Na4H3F in Pm-3m | DFT (PBEsol) | hole conductivity effective mass (directional harmonic mean): 1.415 mₑ | Voigt–Reuss–Hill shear modulus: 22.51 GPa | Hill-averaged Young's modulus: 53.85 GPa | maximum phonon frequency at Γ (simulation cell): 841.8 cm⁻¹ | mixing energy relative to NaF and NaH in the Fm-3m structure: 6.951 meV/atom | ν_H: 0.196
In3AlGa2N6 in C2/m | DFT (PBE) (remark: doubtful) | hole conductivity effective mass (directional harmonic mean): 0.610 mₑ
ordered W0.5Mo0.5O3 in Pm | optB88-vdW (remark: doubtful) | hole conductivity effective mass (directional harmonic mean): 1.752 mₑ
Sc2AlB5N8 in Cm | DFT (r2SCAN) | hole conductivity effective mass (directional harmonic mean): 1.421 mₑ
Mg4AsBr4Cl in P-6 | DFT (r2SCAN) | hole conductivity effective mass (directional harmonic mean): 2.138 mₑ | Voigt–Reuss–Hill shear modulus: 11.10 GPa | Hill-averaged Young's modulus: 29.89 GPa | mixing energy relative to Mg4AsCl5 and Mg4AsBr5 in the P-62m structure: -2.639 meV/atom | ν_H: 0.347
ordered Na0.75Li0.25H2OCl in C2/m | DFT (r2SCAN) (remark: doubtful) | hole conductivity effective mass (directional harmonic mean): 2.817 mₑ
ordered Mg0.375Cd0.625S in Pm | DFT-LDA | hole conductivity effective mass (directional harmonic mean): 0.451 mₑ
In3GaSe4 in Cm | revPBE+D3(BJ) | hole conductivity effective mass (directional harmonic mean): 0.138 mₑ
ordered Sn0.5Ge0.5Te0.25Se0.75 in Cm | DFT (r2SCAN) | hole conductivity effective mass (directional harmonic mean): 0.236 mₑ
CsRbPdCl6 in F-43m | PBEsol+SOC (remark: doubtful) | hole conductivity effective mass (directional harmonic mean): 1.738 mₑ
Mg3ZnS2O2 in Cmmm | PBEsol+D3 | hole conductivity effective mass (directional harmonic mean): 1.179 mₑ
ZrPI in P3m1, sheet, 2 layers | PBE+D3(BJ) | hole conductivity effective mass (directional harmonic mean): 0.372 mₑ
ordered Mg0.25Cd0.5Hg0.25Se in Cm | DFT (PBEsol) | hole conductivity effective mass (directional harmonic mean): 0.170 mₑ | Voigt–Reuss–Hill shear modulus: 14.93 GPa | Hill-averaged Young's modulus: 40.78 GPa
ordered K0.5Na0.5InTe2 in I422 | DFT (PBEsol) | hole conductivity effective mass (directional harmonic mean): 0.506 mₑ | mixing energy relative to KInTe2 and NaInTe2 in the I4/mcm structure: 5.341 meV/atom
ordered InSe0.5S0.5 in R3m | PBE+D3 | hole conductivity effective mass (directional harmonic mean): 0.212 mₑ
ZrSiO4 in Pmc2_1 | DFT (PBEsol) (remark: doubtful) | hole conductivity effective mass (directional harmonic mean): 3.694 mₑ
TaSbNbAsO10 in Amm2 | DFT (r2SCAN) (remark: doubtful) | hole conductivity effective mass (directional harmonic mean): 3.437 mₑ
ordered Mg0.5Zn0.5Cl2 in P2/m, two-dimensional crystal, layer count 1 | PBEsol+D3(BJ) (remark: doubtful) | hole conductivity effective mass (directional harmonic mean): 1.127 mₑ
matlockite-type SrFCl in P4/nmm | DFT-LDA | hole conductivity effective mass (directional harmonic mean): 1.333 mₑ
ordered LiSe0.25S0.75 in P3m1 | DFT-LDA | hole conductivity effective mass (directional harmonic mean): 0.712 mₑ | mixing energy relative to LiS and LiSe in the P63/mmc structure: 8.252 meV/atom
ordered Sn0.5Ge0.5S0.125Se0.625Te0.25 in Pm | rev-vdW-DF2 | hole conductivity effective mass (directional harmonic mean): 0.404 mₑ
Cd3F2BrCl3 in Fmm2 | optB88-vdW (remark: doubtful) | hole conductivity effective mass (directional harmonic mean): 1.901 mₑ
HfGeSi4N8 in Pm | GFN1-xTB (tight binding) (remark: doubtful) | hole conductivity effective mass (directional harmonic mean): 3.603 mₑ
Hf2SnSiO8 in I-4m2 | DFT (PBEsol) (remark: doubtful) | hole conductivity effective mass (directional harmonic mean): 3.810 mₑ